First-principles data

Crystal & Space group & System & Functional & Remark & Result \\
\hline
AgZn3Ga & Cmcm & - & DFT-r2SCAN & - & electrons per atom (filled shells, Ga 4p) 3.1; band centre from the Fermi level (filled shells, Ga 4p) -3.71 eV \\
Y$_6$Pd$_2$O & P2$_1$/c, monoclinic & - & DFT-r2SCAN & - & resistivity times mean free path along worst axis 38.3 ×10⁻¹⁶ Ω m²; spin polarisation of current -11 % \\
Ca2NiIr3 & R-3m & - & DFT-r2SCAN & - & permittivity at 633 nm (ε1) -16; permittivity at 633 nm (ε2) 28 \\
Hf$_2$MnB$_2$ & P4/mbm, tetragonal & - & DFT-r2SCAN & - & permittivity at 633 nm (ε1) 13; permittivity at 633 nm (ε2) 19 \\
MnCr$_2$WO$_8$ & Cmmm, orthorhombic & - & r2SCAN+U & - & distance to the next valence band of its spin 0.15 eV \\
La4Bi2AsN2 & C2/m & - & r2SCAN+rVV10 & - & permittivity at 633 nm (ε1) 8.9; permittivity at 633 nm (ε2) 3.9 \\
Hg2As2O7 & P-1 & - & DFT-r2SCAN & - & formation energy -1.00 eV/atom \\
HoPtAs & P63/mmc & - & DFT-r2SCAN & - & elastic constant (C11) 236 GPa; elastic constant (C12) 152 GPa; elastic constant (C13) 68.6 GPa; elastic constant (C33) 151 GPa; elastic constant (C44) 49.9 GPa \\
NiRuPt$_{14}$ & Amm2, orthorhombic & - & DFT-r2SCAN & - & states at the Fermi level 1.33 per eV per atom \\
BaLuCuSe3 & Cmcm & - & r2SCAN+rVV10 shifted to the HSE06 gap & - & refractive index at long wavelengths 2.57; electronic permittivity 6.60; refractive index at 589 nm 2.76; birefringence at long wavelengths 0.071; birefringence at 589 nm 0.089; onset of direct absorption at 1 per μm 2.55 eV \\
Ag2MgBr4 & I-42m & - & r2SCAN+rVV10 & - & electron density of states mass 0.31 m_e; effective density of conduction states at 300 K 4.3e+18 per cm³; distance to the next conduction band 2.57 eV; hole mass 2.2 m_e; hole density of states mass 3.3 m_e; effective density of valence states at 300 K 1.5e+20 per cm³ \\
SrNi$_2$Fe$_2$O$_7$ & I4/mmm, tetragonal & - & r2SCAN+U & - & volume 10.6 Å³/atom \\
Hf$_4$ZnP & I422, tetragonal & - & DFT-r2SCAN & - & absorption of a small sphere in water (400 to 700 nm) 15 μm²/μm³; absorption of a small sphere in water (700 to 1350 nm) 5.8 μm²/μm³ \\
Ra$_2$MnPaO$_6$ & I4/mmm, tetragonal & - & r2SCAN+U & - & largest spin moment within a sphere 3.38 μB \\
Y2Pd3Ag2 & C2/m & - & DFT-r2SCAN & - & permittivity at 633 nm (ε1) 0.44; permittivity at 633 nm (ε2) 13 \\
Ti5Ru4In & P4/mmm & - & DFT-r2SCAN & metallic, and in good metals electrons carry most of the heat & bulk over shear modulus 1.96; longitudinal sound speed 6.06 km/s; transverse sound speed 3.34 km/s; mean sound speed 3.72 km/s; Debye temperature 446 K; minimum lattice thermal conductivity 1.1 W/(m K) \\
C$_7$H$_5$N$_5$ & P2$_1$/m, monoclinic & - & r2SCAN+rVV10 & - & hole mass (at 4° from the normal to the bc plane) 1.9 m_e; hole mass (along b) 2.5 m_e; hole mass (at 4° from c) 5.9 m_e \\
RbPN2 & C2/c & - & DFT-r2SCAN & - & formation energy -0.66 eV/atom \\
Ir$_2$Zn$_5$ & C2/c, monoclinic & 193Ir Mössbauer effect & DFT-r2SCAN & - & isomer shift against Ir metal (Ir) -0.59 mm/s \\
Li$_2$EuGeSe$_4$ & I-42m, tetragonal & - & r2SCAN shifted to the HSE06 gap & - & refractive index at 589 nm (across c) 2.52; refractive index at 589 nm (along c) 2.45 \\
Cu$_2$FeV$_3$(PO$_4$)$_6$ & P1, triclinic & - & r2SCAN+U & - & mean Bader charge (Cu) 1.18 e; mean Bader charge (Fe) 2.08 e; mean Bader charge (V) 2.32 e; mean Bader charge (P) 3.90 e; mean Bader charge (O) -1.45 e \\
K4CuMg3F12 & I4/mmm & - & r2SCAN+U & - & site moments (Cu) 0.83 μB \\
Li$_3$SbSe$_3$ & R3c, rhombohedral & - & DFT-r2SCAN & - & electron effective mass 0.59 m_e \\
LiSnCl$_3$ & R3c, rhombohedral & - & r2SCAN+rVV10 & - & volume 24.3 Å³/atom \\